Computed values

With harmonic transition-state theory on optB88-vdW//rev-vdW-DF2, we obtain for the reaction Si2H6* → SiH3SiH2* + H* on Ir(111) precovered with 2.5 Me-amd per nm² (1.61 nm² cell, Me-amd: N,N'-dimethylacetamidinate) (remark: the same calculation in rev-vdW-DF2 missed its lab check on clean surfaces' barriers; a bond is so stretched that an adsorbate may be little more than its pieces; the saddle is mainly another motion than the bond's breaking; further bonds break past the saddle) a log10 of the reverse rate constant in s⁻¹ at 300 °C, per site at unit coverages of -6.8.
Calculations on SiH<sub>3</sub>CH<sub>3</sub>* → SiH<sub>2</sub>CH<sub>3</sub>* + H* on Ni/Si-terminated NiSi(111) with 2.6 preadsorbed PF<sub>3</sub> per nm² (simulation cell of 1.16 nm² in the surface plane) with harmonic transition-state theory on RPBE//rev-vdW-DF2 (remark: the layer rearranges into a higher form than its reference, and a lower one may exist) yield a log10 of the reverse rate constant in s⁻¹ at 300 °C, per site at unit coverages of -1.6.
With harmonic transition-state theory on optB88-vdW//rev-vdW-DF2, we obtain for the reaction Ru(chd)(CO)2* → Ru(CO)2* + chd* on Ru(0001) (chd: 1,3-cyclohexadiene) (remark: the same calculation in rev-vdW-DF2 missed its lab check on barriers; a ligand is bound by another atom than usual; DFT didn't follow the whole path; the saddle is mainly another motion than the bond's breaking) a log10 of the reverse rate constant in s⁻¹ at 300 °C, per site at unit coverages of 2.9.